DFT results

formula & space group & theory & computed band gap [eV] \\
\hline
Cs3LaIn2S6 & Cm & DD-r2SCANH & 3.63 \\